orthorhombic AgCsF6Fe (space group Pnma, #62) by r²SCAN+U → electrons per atom (filled shells, Cs 5p) 6.0, band centre from the valence band top (filled shells, Cs 5p) -5.40 eV, electrons per atom (filled shells, Ag 4d) 9.3, band centre from the valence band top (filled shells, Ag 4d) -2.22 eV, electrons per atom (filled shells, Fe 3d) 5.5, band centre from the valence band top (filled shells, Fe 3d) -5.62 eV
SrNiIrGe2 (space group I-4m2) by r2SCAN → electrons per atom (filled shells, Ge 4p) 3.1, band centre from the Fermi level (filled shells, Ge 4p) -3.62 eV
tetragonal CuLaPdSb2 (space group P4/nmm, #129) by r2SCAN → states at the Fermi level 0.48 per eV per atom
hexagonal Cu6P3Sr2 (space group P-62m, #189) by r2SCAN → plasma frequency 2.66 eV, rms Fermi velocity 5.15 ×10⁵ m/s, resistivity times mean free path 40.9 ×10⁻¹⁶ Ω m², lowest plasma frequency 1.02 eV, highest plasma frequency 4.37 eV, resistivity times mean free path along best axis 15.4 ×10⁻¹⁶ Ω m²
orthorhombic Cs2MgPo2 (space group Ibam, #72) by r²SCAN+rVV10 → electron effective mass 0.22 electron masses
tetragonal CuIr3Zn4 (space group I4/mmm, #139) by r2SCAN → nearest neighbours (Cu–Zn) 2.58 Å, nearest neighbours (Ir–Zn) 2.58 Å
tetragonal AlGaS4Zn (space group I-4, #82) by r2SCAN → bulk modulus 51 GPa
MnAu6In (space group C2/m) by r2SCAN → elastic constant (C46) -0.7 GPa